Computed values

Task: estimate the LDA result for the (001) face of tetragonal AlAu₂Pd₂ (I4/mmm) (9.0 Å thin film).
Answer: surface energy per unit area 1.63 J m⁻²

Task: estimate the r²SCAN+SOC result for the (100) face of tetragonal PdBaSi₃ (I4mm) (8.7 Å thin film) (remark: doubtful).
Answer: DOS near E_F (about ±0.2 eV) 0.367 states/eV per atom

Q: What does LDA give for monoclinic TaZrHfTiSe₈ (Cm) (remark: doubtful: it includes the strain energy of another functional's geometry)?
A: The energy of mixing ΔE_mix (reference states: TiHf₂TaSe₈ and TiZr₂TaSe₈, both in space group C2/m) is -0.225 meV atom⁻¹.

Task: estimate the rev-vdW-DF2 result for tetragonal NiMgP (P4/nmm).
Answer: DOS near E_F (about ±0.4 eV) 0.540 states/eV per atom

Task: estimate the MGGAC result for hexagonal SnAg₃ (P6₃/mmc).
Answer: DOS near E_F (about ±0.4 eV) 0.256 states/eV per atom

Q: What does r2SCAN give for the (100) surface of NbNiSi2 (P4/nmm) (5.3 Å film)?
A: The work function is 4.65 eV.

Task: estimate the r2SCAN result for the (110) face of tetragonal Sc₃BC₃ (P4/mmm) (4.7 Å thin film).
Answer: surface energy per unit area 1.25 J m⁻²

Q: What does rVV10 give for a sheet of V2MoS6 (C2/m) (1 layer)?
A: The calculated energy band gap is 0.00 eV.

Task: estimate the r2SCAN result for Sc2PtPd (Fm-3m).
Answer: volume 17.7 Å3/atom

Task: estimate the HSE06+D3(BJ) result for V(Se)⁰ (site 1 of 9) in triclinic Sn₃Ta₂SSe₉ (P1) (30-atom supercell).
Answer: calculated largest eigenvalue gap in the neighborhood of the Fermi level 0.266 eV and calculated occupied-unoccupied gap 0.266 eV

Q: What does LDA give for an atomically thin sheet of trigonal bismuth selenobromide (BiSeBr) (P3m1) (2-layer stack)?
A: The harmonic mean of the directional hole effective masses is 1.052 mₑ.

Task: estimate the HSEsol result for the (010) face of monoclinic RbCsHOCl (Cm) (10.8 Å thin film).
Answer: electron affinity χ 1.67 eV

Task: estimate the PET-OMat-S (machine-learned potential) result for Bi substituting for Sb (next to 4 In) in In5AlP3Sb3 (Cm) (1 in 9).
Answer: energy of substitution 0.44 eV

Task: estimate the r²SCAN+rVV10 result for the (100) face of tetragonal CuNi₂Zr (I4/mmm) (3.8 Å thin film).
Answer: work function 3.91 eV

Q: What does r2SCAN give for Ag(Y) in ThSi2-type yttrium disilicide (1 out of 18)?
A: The DOS near E_F (about ±0.4 eV) is 0.414 states/eV per atom.

Q: What does HSE12 give for the (101̄0) face of rhombohedral Al₂CuAu₄Mg (R3̄m) (3.9 Å thin film) (remark: doubtful: it includes the strain energy of another functional's geometry)?
A: The surface energy per unit area is 1.05 J m⁻².

Task: estimate the r2SCAN result for a (100) thin film of IrLa₂Ge (around 11 Å in thickness, indices relative to the ordered structure's axes, outermost La exchanged for Sc).
Answer: calculated energy band gap 0.00 eV

Q: What does HSEsol give for orthorhombic CdSr₂PAs (Cmc2₁)?
A: The calculated energy band gap is 1.25 eV.

Q: What does r2SCAN give for Ge(Ga) (5-fold site) in orthorhombic Ga₂CuPtSr (Cmme) (1 out of 12)?
A: The energy of substitution is -0.13 eV.

Task: estimate the r²SCAN+D3(BJ) result for an atomically thin sheet of rhombohedral In₂S₂Se (R3̄m) (1 layer thick).
Answer: calculated energy band gap 1.07 eV

Task: estimate the HSEsol result for Hf3Pt2Se10 (C2/m).
Answer: calculated energy band gap 1.06 eV

Q: What does SOGGA11 give for V(Mg)⁰ (site 2 of 3) in tetragonal Sn₃GaMg₄Ba₂ (P4̄m2) (pure-element reservoirs, 30-atom supercell) (remark: doubtful: it includes the strain energy of another functional's geometry)?
A: The formation energy is 2.21 eV.

Q: What does HSE06 give for the (010) surface of Cs2K2OsO4 (C2/m) (9.6 Å film)?
A: The ⟨d_NN⟩ is 2.249 Å, the film thickness (nucleus to nucleus) is 8.889 Å and the shortest nearest-neighbor distance is 1.828 Å.

Q: What does r²SCAN+SOC give for the (100) face of orthorhombic CuCsS (Cmcm) (5.3 Å thin film)?
A: The VBM depth below vacuum is 2.15 eV.

Task: estimate the PET-MAD-S 1.6 (machine-learned potential) result for an atomically thin sheet of monoclinic W₃Ta₂S₈Se₂ (Cm) (1 layer thick) (remark: doubtful: it includes the strain energy of another functional's geometry).
Answer: enthalpy of formation -0.98 eV/atom

Q: What does r2SCAN give for NaCl-type neptunium antimonide?
A: The DOS near E_F (about ±0.2 eV) is 2.313 states/eV per atom, the average band velocity magnitude at E_F is 0.756 10⁵ m/s, the spin polarization near E_F is 96.20 % and the largest single-site spin moment (m_max) is 3.738 μB.
Experiment gives NpSb (Fm-3m) an ordered moment of 2.5 μB (for Np, 4.2 K).

Q: What does HSE06 give for the (010) face of orthorhombic MoTi (Pmmn) (14.1 Å thin film)?
A: The DOS near E_F (about ±0.2 eV) is 0.795 states/eV per atom.

Task: estimate the r2SCAN result for monoclinic Ta₂Zr₄Si₃C₂ (C2).
Answer: volume 17.1 Å3/atom

Q: What does PBEsol give for the (001) face of monoclinic Co₇Nb₂ (C2/m) (5.8 Å thin film)?
A: The surface energy per unit area is 2.84 J m⁻².

Q: What does PBEsol give for orthorhombic ordered Zn₀.₅Cd₀.₅S₀.₂₅Se₀.₅Te₀.₂₅ (Amm2)?
A: The calculated energy band gap is 0.35 eV.

Task: estimate the r²SCAN+rVV10 result for In substituting for Au in BaAuGe (P213) (1 in 8).
Answer: energy of substitution 0.73 eV

Task: estimate the HSE06 result for the (311) face of cubic CmO₂ (Fm3̄m) (9.7 Å thin film) (remark: doubtful: it includes the strain energy of another functional's geometry).
Answer: surface energy per unit area 1.23 J m⁻²